Relaxed structures from a DFT study of As on Se's site at the Zn core of the 30° Shockley partial in ZnSe (F-43m)

They can include metastable forms and reference structures, such as a clean host or a free molecule. Learned potentials proposed many of the starting structures, and made any amorphous part.

The defect in the perfect supercell (AsSe287Zn288, charge +1, net moment 2 μB), relaxed in r2SCAN:
576
Lattice="20.8208 -19.63 0 20.8208 19.63 0 0 0 16.0279" pbc="T T T"
Zn 23.133 -16.358 -0.001
Se 23.133 -13.904 0
Zn 18.508 -13.085 -0.001
Zn 25.447 -13.087 0.002
Se 18.508 -10.631 -0.001
Se 25.448 -10.632 0.002
Zn 13.881 -9.813 -0.001
Zn 20.822 -9.813 0.001
Zn 27.76 -9.816 0.005
Se 13.882 -7.359 -0.001
Se 20.823 -7.359 0.001
Se 27.762 -7.361 0.005
Zn 9.253 -6.543 -0.002
Zn 16.195 -6.542 0
Zn 23.136 -6.542 0.003
Zn 30.073 -6.539 0.007
Se 9.253 -4.089 -0.001
Se 16.195 -4.087 0.001
Se 23.139 -4.088 0.002
Se 30.074 -4.087 0.019
Zn 11.566 -3.272 0
Zn 18.509 -3.27 0.002
Zn 25.452 -3.27 0.003
Se 11.566 -0.817 0.001
Se 18.508 -0.816 0.002
Se 25.45 -0.817 0.003
Se 32.383 -0.829 0.006
Zn 6.938 -0.001 -0.001
Zn 13.88 0 0.002
Zn 20.821 0.001 0.003
Zn 27.762 0 0.002
Zn 34.688 -0.002 0
Se 6.938 2.454 0
Se 13.88 2.455 0.002
Se 20.821 2.455 0.002
Se 27.762 2.454 0
Zn 9.251 3.269 0.002
Zn 16.194 3.271 0.002
Zn 23.134 3.273 0.001
Zn 37.013 3.273 -0.001
Se 9.252 5.725 0.003
Se 16.194 5.727 0.002
Se 23.134 5.726 0
Zn 11.565 6.537 0.004
Zn 18.509 6.543 0.001
Zn 25.447 6.544 -0.001
Se 11.565 8.995 0.006
Se 18.507 8.998 -0.001
Zn 13.88 9.8 0.007
Zn 20.822 9.815 -0.002
Se 13.878 12.257 0.01
Zn 19.663 -16.356 2.003
Se 19.663 -13.903 2.002
Se 26.602 -13.905 2.005
Zn 15.038 -13.085 2.002
Zn 21.977 -13.085 2.004
Se 15.038 -10.631 2.002
Se 21.978 -10.632 2.004
Se 28.917 -10.634 2.007
Zn 10.411 -9.814 2.002
Zn 17.352 -9.813 2.003
Zn 24.291 -9.815 2.006
Se 10.411 -7.36 2.002
Se 17.352 -7.359 2.003
Se 24.292 -7.361 2.006
Se 31.231 -7.361 2.009
Zn 12.724 -6.542 2.003
Zn 19.666 -6.541 2.005
Zn 26.604 -6.543 2.01
Zn 33.545 -6.543 2.013
Se 5.781 -4.09 2
Se 12.724 -4.088 2.003
Se 19.666 -4.088 2.005
Se 26.602 -4.09 2.01
Se 33.536 -4.09 2.032
Zn 8.095 -3.272 2.002
Zn 15.038 -3.271 2.005
Zn 21.98 -3.27 2.006
Zn 28.913 -3.27 2.018
Zn 35.845 -3.273 2
Se 1.151 -0.818 1.999
Se 8.094 -0.818 2.002
Se 15.037 -0.816 2.005
Se 21.979 -0.817 2.006
Se 28.917 -0.817 2.008
Se 35.854 -0.819 1.999
Zn 3.467 0 2.001
Zn 10.408 -0.001 2.004
Zn 17.351 0.001 2.006
Zn 24.291 0.001 2.006
Zn 31.229 -0.001 2.005
Zn 38.166 0.003 2.003
Se 3.467 2.453 2.002
Se 10.409 2.454 2.005
Se 17.351 2.455 2.006
Se 24.291 2.454 2.005
Se 31.232 2.454 2.001
Se 38.17 2.455 2.001
Zn 5.781 3.271 2.004
Zn 12.722 3.269 2.006
Zn 19.665 3.272 2.005
Zn 26.604 3.273 2.003
Zn 33.544 3.273 2.002
Se 12.723 5.725 2.007
Se 19.664 5.727 2.004
Se 26.605 5.726 2.002
Se 33.545 5.726 2.001
Zn 8.094 6.542 2.007
Zn 15.037 6.538 2.006
Zn 21.978 6.544 2.003
Zn 28.917 6.544 2.001
Se 15.038 8.994 2.009
Se 21.977 8.998 2.002
Se 28.918 8.997 2.001
Zn 10.407 9.815 2.011
Zn 17.351 9.815 2.002
Zn 24.291 9.815 2.002
Se 17.347 12.271 1.999
Se 24.29 12.269 2
Zn 19.662 13.086 1.998
Zn 26.604 13.086 2.001
Se 19.65 15.541 1.991
Zn 21.97 16.36 1.995
Zn 20.819 -19.627 4.005
Se 20.819 -17.175 4.005
Zn 23.133 -16.357 4.007
Se 16.194 -13.902 4.005
Se 23.133 -13.904 4.007
Zn 18.508 -13.084 4.006
Zn 25.446 -13.087 4.009
Se 11.568 -10.631 4.005
Se 18.508 -10.63 4.006
Se 25.447 -10.633 4.009
Zn 13.882 -9.813 4.006
Zn 20.822 -9.813 4.008
Zn 27.759 -9.816 4.011
Se 13.882 -7.359 4.006
Se 20.822 -7.359 4.009
Se 27.761 -7.362 4.012
Zn 9.253 -6.543 4.005
Zn 16.196 -6.541 4.008
Zn 23.135 -6.543 4.011
Zn 30.073 -6.544 4.013
Se 9.252 -4.089 4.005
Se 16.196 -4.087 4.008
Se 23.135 -4.089 4.011
Se 30.07 -4.09 4.019
Se 37.014 -4.09 3.997
Zn 4.623 -3.271 4.002
Zn 11.566 -3.272 4.007
Zn 18.51 -3.27 4.01
Zn 25.445 -3.27 4.014
Zn 32.38 -3.269 4.023
Se 4.623 -0.818 4.004
Se 11.566 -0.817 4.007
Se 18.508 -0.816 4.01
Se 25.448 -0.817 4.011
Se 32.386 -0.815 4.008
Se 39.326 -0.816 4.002
Zn 6.938 0 4.006
Zn 13.879 0 4.008
Zn 20.822 0.001 4.01
Zn 27.759 0.002 4.011
Zn 34.7 0.002 4.004
Se 6.938 2.453 4.007
Se 13.88 2.454 4.009
Se 20.821 2.455 4.009
Se 27.761 2.455 4.008
Se 34.701 2.455 4.004
Zn 9.251 3.27 4.009
Zn 16.193 3.27 4.009
Zn 23.134 3.273 4.008
Zn 30.073 3.274 4.005
Zn 37.014 3.275 4.005
Se 9.252 5.725 4.009
Se 16.194 5.726 4.01
Se 23.134 5.726 4.007
Se 30.076 5.727 4.004
Zn 11.565 6.541 4.011
Zn 18.508 6.544 4.007
Zn 25.447 6.544 4.006
Zn 32.389 6.545 4.005
Se 11.566 8.996 4.011
Se 18.507 8.999 4.006
Se 25.448 8.998 4.005
Zn 13.879 9.812 4.012
Zn 20.821 9.816 4.005
Zn 27.761 9.815 4.005
Se 13.882 12.265 4.013
Se 20.819 12.27 4.002
Se 27.761 12.269 4.004
Zn 16.193 13.086 4.005
Zn 23.133 13.087 4.003
Se 23.127 15.541 3.999
Zn 18.505 16.361 4.001
Zn 19.664 -16.355 6.008
Se 19.664 -13.902 6.009
Se 26.604 -13.904 6.011
Zn 15.038 -13.082 6.008
Zn 21.978 -13.084 6.01
Se 15.039 -10.629 6.009
Se 21.978 -10.631 6.011
Se 28.918 -10.633 6.013
Zn 10.411 -9.813 6.008
Zn 17.352 -9.812 6.01
Zn 24.291 -9.814 6.013
Se 10.411 -7.36 6.009
Se 17.353 -7.358 6.011
Se 24.292 -7.36 6.014
Se 31.232 -7.361 6.015
Zn 12.725 -6.542 6.01
Zn 19.667 -6.541 6.013
Zn 26.605 -6.544 6.015
Zn 33.544 -6.545 6.014
Se 5.78 -4.089 6.006
Se 12.724 -4.088 6.01
Se 19.668 -4.087 6.014
Se 26.604 -4.09 6.018
Se 33.548 -4.091 6.011
Zn 8.094 -3.272 6.008
Zn 15.038 -3.27 6.011
Zn 21.981 -3.27 6.016
Zn 28.913 -3.27 6.019
Zn 35.859 -3.269 6.001
Se 1.155 -0.816 6.006
Se 8.094 -0.818 6.009
Se 15.037 -0.816 6.012
Se 21.979 -0.816 6.014
Se 28.918 -0.816 6.014
Se 35.858 -0.816 6.005
Zn 3.469 0.002 6.008
Zn 10.408 -0.001 6.011
Zn 17.35 0.001 6.013
Zn 24.291 0.001 6.015
Zn 31.228 0.007 6.008
Zn 38.171 0.004 6.006
Se 3.469 2.455 6.009
Se 10.409 2.454 6.011
Se 17.35 2.456 6.013
Se 24.292 2.455 6.012
Se 31.231 2.459 6.008
Se 38.171 2.457 6.007
Zn 5.782 3.272 6.011
Zn 12.722 3.271 6.012
Zn 19.664 3.273 6.012
Zn 26.604 3.273 6.011
Zn 33.545 3.276 6.007
Se 12.723 5.725 6.013
Se 19.664 5.727 6.011
Se 26.605 5.726 6.01
Se 33.546 5.729 6.008
Zn 8.095 6.543 6.012
Zn 15.036 6.541 6.013
Zn 21.978 6.544 6.01
Zn 28.917 6.545 6.008
Se 15.038 8.996 6.013
Se 21.977 8.999 6.008
Se 28.919 8.998 6.008
Zn 10.409 9.814 6.014
Zn 17.351 9.814 6.01
Zn 24.291 9.816 6.008
Se 17.351 12.269 6.007
Se 24.289 12.27 6.006
Zn 19.665 13.088 6.006
Zn 26.603 13.087 6.008
Se 19.664 15.541 6.001
Zn 21.978 16.361 6.005
Se 20.821 -17.173 8.011
Zn 23.135 -16.355 8.012
Se 16.195 -13.9 8.012
Se 23.134 -13.902 8.014
Zn 18.509 -13.082 8.012
Zn 25.448 -13.085 8.014
Se 11.568 -10.63 8.012
Se 18.509 -10.629 8.014
Se 25.449 -10.631 8.016
Zn 13.882 -9.812 8.012
Zn 20.823 -9.812 8.015
Zn 27.761 -9.815 8.016
Se 13.882 -7.358 8.013
Se 20.824 -7.358 8.016
Se 27.764 -7.36 8.018
Zn 9.253 -6.543 8.012
Zn 16.196 -6.541 8.014
Zn 23.138 -6.541 8.018
Zn 30.076 -6.544 8.019
Se 9.252 -4.089 8.012
Se 16.195 -4.086 8.015
Se 23.141 -4.088 8.021
Se 30.077 -4.089 8.02
Se 37.021 -4.09 7.999
Zn 4.626 -3.271 8.011
Zn 11.566 -3.271 8.013
Zn 18.509 -3.269 8.017
Zn 25.454 -3.269 8.023
Zn 32.386 -3.264 7.999
Se 4.625 -0.817 8.012
Se 11.566 -0.817 8.014
Se 18.508 -0.815 8.017
Se 25.45 -0.817 8.019
Se 32.389 -0.812 8.009
Se 39.329 -0.815 8.008
Zn 0.001 0.004 8.009
Zn 6.939 0.001 8.013
Zn 13.879 0 8.015
Zn 20.821 0.002 8.017
Zn 27.761 0.002 8.017
Zn 34.703 0.005 8.007
Se 6.939 2.454 8.014
Se 13.879 2.455 8.016
Se 20.821 2.456 8.016
Se 27.762 2.455 8.015
Se 34.702 2.458 8.01
Zn 9.252 3.271 8.014
Zn 16.193 3.272 8.017
Zn 23.134 3.273 8.016
Zn 30.072 3.277 8.011
Zn 37.016 3.277 8.009
Se 9.253 5.726 8.016
Se 16.194 5.727 8.017
Se 23.134 5.727 8.014
Se 30.075 5.729 8.012
Zn 11.565 6.543 8.015
Zn 18.508 6.544 8.015
Zn 25.448 6.545 8.013
Zn 32.389 6.547 8.011
Se 11.567 8.998 8.017
Se 18.507 8.998 8.013
Se 25.448 8.998 8.012
Zn 13.88 9.814 8.015
Zn 20.822 9.816 8.012
Zn 27.761 9.815 8.012
Se 13.883 12.268 8.016
Se 20.82 12.27 8.01
Se 27.761 12.269 8.011
Zn 16.195 13.086 8.01
Zn 23.134 13.087 8.011
Se 23.132 15.541 8.009
Zn 18.511 16.362 8.004
Zn 19.666 -16.353 10.013
Se 19.666 -13.901 10.016
Se 26.604 -13.903 10.018
Zn 15.039 -13.082 10.014
Zn 21.98 -13.083 10.017
Se 15.039 -10.629 10.016
Se 21.98 -10.629 10.018
Se 28.919 -10.631 10.02
Zn 10.411 -9.813 10.015
Zn 17.353 -9.811 10.017
Zn 24.294 -9.812 10.019
Se 10.411 -7.36 10.016
Se 17.353 -7.358 10.018
Se 24.297 -7.358 10.021
Se 31.235 -7.358 10.023
Zn 12.724 -6.542 10.017
Zn 19.667 -6.54 10.019
Zn 26.61 -6.541 10.022
Zn 33.55 -6.542 10.02
Se 5.781 -4.089 10.015
Se 12.723 -4.087 10.017
Se 19.667 -4.087 10.02
Se 26.62 -4.087 10.029
Se 33.551 -4.087 9.988
Zn 8.095 -3.271 10.016
Zn 15.037 -3.27 10.018
Zn 21.98 -3.269 10.022
Zn 28.936 -3.268 10.029
Zn 35.861 -3.269 9.996
Se 1.155 -0.816 10.014
Se 8.095 -0.817 10.017
Se 15.037 -0.816 10.019
Se 21.979 -0.816 10.021
Se 28.922 -0.816 10.022
Se 35.858 -0.815 10.011
Zn 3.47 0.002 10.015
Zn 10.409 0 10.018
Zn 17.35 0.001 10.02
Zn 24.291 0.002 10.022
Zn 31.23 0.01 10.007
Zn 38.171 0.006 10.008
Se 3.469 2.455 10.016
Se 10.409 2.455 10.019
Se 17.351 2.456 10.02
Se 24.292 2.455 10.019
Se 31.232 2.462 10.015
Se 38.172 2.458 10.013
Zn 5.783 3.273 10.017
Zn 12.722 3.271 10.019
Zn 19.665 3.273 10.019
Zn 26.604 3.273 10.019
Zn 33.545 3.279 10.011
Se 12.723 5.727 10.02
Se 19.664 5.727 10.018
Se 26.605 5.727 10.017
Se 33.546 5.731 10.015
Zn 8.096 6.544 10.018
Zn 15.036 6.542 10.02
Zn 21.978 6.544 10.017
Zn 28.918 6.545 10.016
Se 15.037 8.999 10.02
Se 21.977 8.998 10.016
Se 28.919 8.998 10.016
Zn 10.409 9.817 10.019
Zn 17.352 9.815 10.017
Zn 24.291 9.816 10.015
Se 17.351 12.269 10.014
Se 24.29 12.27 10.014
Zn 19.665 13.086 10.014
Zn 26.604 13.087 10.015
Se 19.665 15.541 10.008
Zn 21.98 16.361 10.013
Se 20.819 -17.174 12.018
Zn 23.135 -16.355 12.019
Se 16.195 -13.9 12.018
Se 23.135 -13.902 12.021
Zn 18.51 -13.083 12.019
Zn 25.449 -13.084 12.021
Se 11.568 -10.631 12.019
Se 18.509 -10.629 12.021
Se 25.451 -10.629 12.023
Zn 13.881 -9.813 12.019
Zn 20.823 -9.812 12.021
Zn 27.764 -9.812 12.023
Se 13.882 -7.359 12.02
Se 20.824 -7.358 12.023
Se 27.771 -7.356 12.027
Zn 9.253 -6.543 12.019
Zn 16.195 -6.541 12.021
Zn 23.137 -6.541 12.024
Zn 30.085 -6.536 12.029
Se 9.253 -4.088 12.02
Se 16.195 -4.087 12.022
Se 23.141 -4.087 12.025
Se 30.114 -4.081 12.035
Se 37.019 -4.091 12
Zn 4.626 -3.271 12.019
Zn 11.566 -3.271 12.021
Zn 18.509 -3.27 12.023
Zn 25.454 -3.269 12.028
Zn 32.469 -3.266 12.025
Se 4.624 -0.817 12.019
Se 11.566 -0.816 12.021
Se 18.508 -0.816 12.023
Se 25.451 -0.816 12.025
Se 32.388 -0.805 12.01
Se 39.325 -0.815 12.014
Zn 0.003 0.005 12.016
Zn 6.939 0 12.02
Zn 13.88 0 12.022
Zn 20.821 0.002 12.024
Zn 27.763 0.001 12.026
Zn 34.698 0.012 12.009
Se 6.939 2.455 12.021
Se 13.88 2.456 12.023
Se 20.821 2.456 12.023
Se 27.762 2.455 12.022
Se 34.702 2.463 12.016
Zn 9.252 3.271 12.022
Zn 16.194 3.271 12.023
Zn 23.134 3.273 12.023
Zn 30.074 3.272 12.021
Zn 37.017 3.278 12.014
Se 9.253 5.727 12.023
Se 16.194 5.728 12.023
Se 23.134 5.727 12.021
Se 30.076 5.726 12.02
Zn 11.566 6.541 12.023
Zn 18.509 6.544 12.022
Zn 25.448 6.544 12.02
Zn 32.388 6.546 12.018
Se 11.567 8.999 12.024
Se 18.507 8.999 12.021
Se 25.448 8.998 12.019
Zn 13.88 9.81 12.024
Zn 20.822 9.815 12.019
Zn 27.761 9.816 12.019
Se 13.877 12.269 12.028
Se 20.82 12.27 12.018
Se 27.761 12.27 12.018
Zn 16.189 13.081 12.016
Zn 23.134 13.086 12.018
Se 23.131 15.541 12.018
Zn 18.518 16.364 12.01
Zn 19.665 -16.357 14.022
Se 19.663 -13.904 14.023
Se 26.604 -13.903 14.025
Zn 15.038 -13.084 14.022
Zn 21.978 -13.086 14.024
Se 15.038 -10.631 14.023
Se 21.979 -10.631 14.025
Se 28.919 -10.63 14.028
Zn 10.41 -9.814 14.023
Zn 17.352 -9.813 14.024
Zn 24.292 -9.814 14.026
Se 10.411 -7.36 14.023
Se 17.352 -7.359 14.025
Se 24.295 -7.359 14.027
Se 31.236 -7.362 14.033
Zn 12.724 -6.542 14.024
Zn 19.666 -6.541 14.026
Zn 26.607 -6.542 14.029
Zn 33.551 -6.512 14.043
Se 5.781 -4.089 14.022
Se 12.724 -4.088 14.024
Se 19.667 -4.087 14.026
Se 26.617 -4.088 14.029
As 33.524 -4.09 14.034
Zn 8.096 -3.272 14.023
Zn 15.038 -3.271 14.025
Zn 21.98 -3.27 14.028
Zn 28.935 -3.274 14.033
Zn 35.838 -3.264 13.978
Se 1.152 -0.818 14.021
Se 8.095 -0.817 14.024
Se 15.037 -0.816 14.026
Se 21.979 -0.816 14.027
Se 28.923 -0.819 14.027
Se 35.85 -0.811 14.016
Zn 3.469 0.001 14.022
Zn 10.409 -0.001 14.025
Zn 17.351 0.001 14.027
Zn 24.291 0.002 14.027
Zn 31.239 -0.007 14.028
Zn 38.176 0.004 14.017
Se 3.468 2.455 14.023
Se 10.409 2.455 14.026
Se 17.351 2.456 14.026
Se 24.292 2.455 14.026
Se 31.233 2.451 14.023
Se 38.167 2.456 14.021
Zn 5.783 3.272 14.024
Zn 12.723 3.27 14.026
Zn 19.665 3.273 14.026
Zn 26.604 3.273 14.025
Zn 33.543 3.274 14.022
Se 12.723 5.727 14.027
Se 19.664 5.727 14.025
Se 26.605 5.726 14.024
Se 33.545 5.727 14.022
Zn 8.097 6.542 14.027
Zn 15.037 6.54 14.027
Zn 21.978 6.544 14.024
Zn 28.917 6.544 14.023
Se 15.037 8.999 14.027
Se 21.977 8.998 14.023
Se 28.918 8.998 14.022
Zn 10.413 9.807 14.03
Zn 17.352 9.815 14.024
Zn 24.291 9.815 14.022
Se 17.347 12.271 14.022
Se 24.29 12.269 14.021
Zn 19.663 13.083 14.02
Zn 26.604 13.087 14.022
Se 19.656 15.54 14.018
Zn 21.976 16.36 14.021
Se 20.817 -17.177 16.026
Se 16.193 -13.904 16.026
Se 11.568 -10.632 16.026
Se 36.983 -4.088 16.007
Zn 4.625 -3.272 16.025
Zn 32.422 -3.314 16.012
Se 4.623 -0.818 16.026
Se 39.318 -0.818 16.023
Zn -0.002 0.001 16.024
Se 34.7 2.453 16.024
Zn 30.074 3.272 16.026
Se 30.075 5.725 16.025
Zn 32.388 6.545 16.026
Se 25.448 8.998 16.026
Zn 27.761 9.815 16.026
Se 20.819 12.269 16.024
Se 27.761 12.269 16.025
Zn 16.186 13.084 16.025
Zn 23.134 13.085 16.024
Se 23.129 15.54 16.023
Zn 18.495 16.361 16.014
